Computed values

According to r2SCAN+rVV10, the etch step (*O)2SiF2 + H2O(g) → (*O)SiF2(OH) + *OH (H2O breaking the Si-O back bond; once the site has reacted with 1 HF) on amorphous SiO₂ terminated with free OH groups at 1.4 per nm² (at the Si that starts bonded to F at 1.58, F at 1.58, O at 1.59 and O at 1.61 Å, whose 1.61 Å bond breaks, 1.45 nm² cell) (remark: one patch of a glass that a learned potential made; one site of one small amorphous model; the surface is metastable, as it has a lower form; charges from the smooth valence density) has a total Bader charge of the gas-derived atoms at the transition state of -0.07 e and a total Bader charge of the gas-derived atoms in the adsorbed product state of -0.11 e.